Ag (0001) (R-3m, #166), d_slab = 7.1 Å | vdW-DF-cx (remark: doubtful) | work function 4.69 eV [experimental value: Ag (Fm-3m): work function = 4.52 eV]
Hf2ZrS2Se4 (Cm, #8), As replacing S, 1 out of 6 | PET-OMat-S+D3(BJ) (machine-learned potential) | substitutional energy 2.54 eV